Calculated properties

## Li2ZnSiS4 (I-42m)
HSE06 results
ΔE_f: -1.11 eV per atom

## In4GaP4As (I-4m2)
PET-OMat-S (machine-learned potential) results
incompressibility: 58 GPa

## WPtCu (P4/nmm), -1% biaxial strain in the (110) plane
PBEsol results
average volume per atom: 13.9 Å³/atom

## Pb4CGe3 (P-4m2), biaxially strained by +3% in the (001) plane, cell otherwise fixed
rev-vdW-DF2 results
remark: without LO-TO splitting
maximum zone-center phonon frequency (no LO-TO splitting): 322 cm^-1